Calculated properties

α-cristobalite SiO2(101) slab bearing 4.9 single silanols (≡Si-OH) per square nanometer of surface, band of the rock of CH3 bonded to N (mixed with the antisymmetric N-C stretch of CH3 bonded to N; torsion of OH bonded to Si; the 2nd highest in wavenumber of 3 such; 9 modes per cell) at the reacting site after the step Hf-O-H* + Hf(NMe2)4 → Hf-O-Hf(NMe2)3* + HNMe2 (earlier: HfCl4 binds at O-H and loses Cl as HCl, then H2O replaces the grafted group's Cl with OH, releasing HCl (three times)), supercell cross-section 1.6 nm²
functional: r2SCAN+rVV10
remark: the product may have lower forms
relative contribution of the named vibration to the band: 72 %

bare Ir(111), band of the antisymmetric deformation of CH3 bonded to Si (mixed with the antisymmetric deformation of CH3 bonded to N; umbrella of CH3 bonded to N; 5 modes per cell) at the reacting site after the step SiMe3* → SiMe2* + Me* (earlier: SiMe3(NMe2) dissociates at its bond to NMe2), 1.0 nm² cell
functional: r2SCAN+rVV10
remark: the product may have lower forms
relative contribution of the named vibration to the band: 62 %